Calculated properties

SG4 predicts that NbHf₅C₆ (P3̄m1) has a density of electronic states g(E) within roughly 0.4 eV on either side of the Fermi level of 0.209 states/eV per atom.
r²SCAN+SOC gives AlB2-type ScB₂ a density of electronic states g(E) within roughly 0.4 eV on either side of the Fermi level of 0.270 states/eV per atom.
r²SCAN predicts that Zr₄SiGe (Imma) has a density of electronic states g(E) within roughly 0.4 eV on either side of the Fermi level of 0.688 states/eV per atom.
LDA gives NbVF₆ (I4/mmm) (+0.5% uniaxial deformation along [110]) a density of electronic states g(E) within roughly 0.4 eV on either side of the Fermi level of 0.559 states/eV per atom and a largest local magnetic moment (spin contribution) of 2.213 μ_B.
HSE12 gives MgAlIn2 (F222) a density of electronic states g(E) within roughly 0.4 eV on either side of the Fermi level of 0.340 states/eV per atom and a mixing energy relative to MgIn₃ and MgAl₃ in the I4/mmm structure of 61.56 meV atom⁻¹.
LDA predicts that Mg₃MnFe₂Pt₆ (Cmmm) (remark: not the ground state) has a density of electronic states g(E) within roughly 0.4 eV on either side of the Fermi level of 0.656 states/eV per atom, a spin polarisation of the electronic states near the Fermi level of -38.98 % and a largest local magnetic moment (spin contribution) of 3.484 μ_B.
HSE06 gives La6Te4SO (C2/m) a density of electronic states g(E) within roughly 0.4 eV on either side of the Fermi level of 0.447 states/eV per atom and a mixing energy relative to La₃Te₂S and La₃Te₂O in the P3̄m1 structure of 13.96 meV atom⁻¹.
PBEsol+SOC gives Mo₃WO₈ (Pm3̄m) (remark: doubtful: a missing or small moment may come from starting with too little spin, or none) a density of electronic states g(E) within roughly 0.4 eV on either side of the Fermi level of 0.478 states/eV per atom, a largest local magnetic moment (spin contribution) of 1.713 μ_B and a maximum absolute m_orb over all atomic sites of 0.080 μ_B.
r²SCAN+rVV10 predicts that Zr2CrMnFe2 (C2/m) (remark: doubtful) has a density of electronic states g(E) within roughly 0.4 eV on either side of the Fermi level of 0.859 states/eV per atom, a spin polarisation of the electronic states near the Fermi level of 6.66 %, a largest local magnetic moment (spin contribution) of 2.967 μ_B and a mixing energy relative to Zr₂CrMn₃ and Zr₂CrFe₃ in the R3̄m structure of -70.53 meV atom⁻¹.
optB86b-vdW gives Sc₃RuAl₂ (P4/mmm) a density of electronic states g(E) within roughly 0.4 eV on either side of the Fermi level of 0.409 states/eV per atom.
r²SCAN gives MoRu2Si (P4/mmm) a density of electronic states g(E) within roughly 0.4 eV on either side of the Fermi level of 0.554 states/eV per atom.
GGA-PBEsol gives Mg₂TiAl (F222) (remark: doubtful: it relaxed to a cell whose proportions differ from the given one's by over 8%) a density of electronic states g(E) within roughly 0.4 eV on either side of the Fermi level of 1.041 states/eV per atom, a spin polarisation of the electronic states near the Fermi level of 4.98 %, a highest phonon frequency at q = 0 for the cell used in the calculation of 312.7 cm-1, a largest local magnetic moment (spin contribution) of 0.181 μ_B and a mixing energy relative to Ti₃Al and Mg₃Al in the I4/mmm structure of 154.5 meV atom⁻¹.
AM05 gives Pt5Ni (Amm2) a density of electronic states g(E) within roughly 0.4 eV on either side of the Fermi level of 1.674 states/eV per atom, a spin polarisation of the electronic states near the Fermi level of -19.97 % and a largest local magnetic moment (spin contribution) of 0.758 μ_B.
HSE06 gives NbMoPt₆ (P6̄m2) a density of electronic states g(E) within roughly 0.4 eV on either side of the Fermi level of 0.409 states/eV per atom, a modulus of rigidity (Hill average) of 113.1 GPa, a Young's modulus E in the Hill approximation of 300.0 GPa, a highest phonon frequency at q = 0 for the cell used in the calculation of 194.0 cm-1, a mixing energy relative to MoPt₃ and NbPt₃ in the P63/mmc structure of -1.815 meV atom⁻¹ and a Poisson's ratio (Voigt–Reuss–Hill average) of 0.327.
GGA-PBEsol predicts that Ti₆InGaN₂ (Fm3̄m) has a density of electronic states g(E) within roughly 0.4 eV on either side of the Fermi level of 1.077 states/eV per atom, a modulus of rigidity (Hill average) of 30.14 GPa, a Young's modulus E in the Hill approximation of 85.45 GPa, a highest phonon frequency at q = 0 for the cell used in the calculation of 632.7 cm-1, a Poisson's ratio (Voigt–Reuss–Hill average) of 0.418 and a longitudinal acoustic velocity (polycrystalline average) of 5.968 km s⁻¹.
GGA-PBEsol predicts that Sc₄ZrTi₃In₄ (C2/m) has a density of electronic states g(E) within roughly 0.4 eV on either side of the Fermi level of 1.031 states/eV per atom, a spin polarisation of the electronic states near the Fermi level of 12.25 %, a modulus of rigidity (Hill average) of 45.85 GPa, a Young's modulus E in the Hill approximation of 117.1 GPa, a highest phonon frequency at q = 0 for the cell used in the calculation of 243.9 cm-1 and a largest local magnetic moment (spin contribution) of 1.201 μ_B.
PBEsol+SOC predicts that CsCl-type ScRu has a density of electronic states g(E) within roughly 0.4 eV on either side of the Fermi level of 0.918 states/eV per atom.
GGA-PBEsol gives V₆Pd₂CuAu (Amm2) (remark: doubtful: it relaxed to a cell whose proportions differ from the given one's by over 8%) a density of electronic states g(E) within roughly 0.4 eV on either side of the Fermi level of 0.877 states/eV per atom, a modulus of rigidity (Hill average) of 54.20 GPa, a Young's modulus E in the Hill approximation of 149.0 GPa, a highest phonon frequency at q = 0 for the cell used in the calculation of 319.0 cm-1, a mixing energy relative to V₃PdCu and V₃PdAu in the I4mm structure of 11.48 meV atom⁻¹ and a Poisson's ratio (Voigt–Reuss–Hill average) of 0.375.
HSE06 predicts that Ba2SrLa3Ca6 (I4mm) (-1.5% biaxial strain in the (110) plane) has a density of electronic states g(E) within roughly 0.4 eV on either side of the Fermi level of 1.163 states/eV per atom, an energy relative to the unstrained structure of 1.487 meV atom⁻¹ and a mean in-plane normal stress in the tension-positive convention of -0.327 GPa.
GGA-PBEsol predicts that ZrMo₂N₃ (R32) has a density of electronic states g(E) within roughly 0.4 eV on either side of the Fermi level of 0.457 states/eV per atom, a modulus of rigidity (Hill average) of 156.1 GPa, a Young's modulus E in the Hill approximation of 404.8 GPa, a second-order elastic constant C11 of 563.6 GPa, a second-order elastic constant C12 of 221.6 GPa and a second-order elastic constant C13 of 201.6 GPa.
HSE06 gives InAl₅P₄Bi₂ (P3m1) a density of electronic states g(E) within roughly 0.4 eV on either side of the Fermi level of 0.115 states/eV per atom.
HSE06 predicts that Sn₉Si (I4̄) has a density of electronic states g(E) within roughly 0.4 eV on either side of the Fermi level of 0.028 states/eV per atom and a highest phonon frequency at q = 0 for the cell used in the calculation of 324.3 cm-1.
BEEF-vdW predicts that TiPt₃S₆Te₂ (P3m1) has a density of electronic states g(E) within roughly 0.4 eV on either side of the Fermi level of 0.721 states/eV per atom, a spin polarisation of the electronic states near the Fermi level of 5.39 % and a largest local magnetic moment (spin contribution) of 0.171 μ_B.
GGA-PBEsol gives VCrTi₂Ta₂C₆ (C2) (remark: doubtful: it relaxed to a cell whose proportions differ from the given one's by over 8%) a density of electronic states g(E) within roughly 0.4 eV on either side of the Fermi level of 0.453 states/eV per atom, a spin polarisation of the electronic states near the Fermi level of 9.18 %, a highest phonon frequency at q = 0 for the cell used in the calculation of 783.2 cm-1, a largest local magnetic moment (spin contribution) of 1.065 μ_B and a mixing energy relative to VTiTaC₃ and CrTiTaC₃ in the Imm2 structure of 0.773 meV atom⁻¹.